DFT results

r²SCAN predicts that interstitial osmium diffusion in tantalum mononitride (TaN) (P-6m2) has a net atomic charge of Os from Bader analysis, lowest-energy state of -0.63 e, a magnetic moment of Os in the lowest-energy state of 0 μ_B, a defect-induced volume change upon relaxation, lowest-energy state of 25.9 Å³, a shortest Os–N interatomic distance in the most stable configuration of 1.92 Å and a shortest Os–Ta interatomic distance in the most stable configuration of 2.32 Å.